Formula  System  Functional  Remark  Minimum Al–O bond length [Å]  max. Al-O bond distance [Å]  d(Al–O_ads) [Å]
bare (0001) surface of α-Al2O3  surface Al atom (bonded to 3 O, and to O of the adsorbate; 0.3 Å above the adsorbate-free surface's top heavy atom) beside intact adsorbed MoOCl4, coverage 0.73 per nm²  r2SCAN+rVV10  partly dissociated, with a bond stretched by over 18%; a bond of the surface opens  1.71  1.72  1.93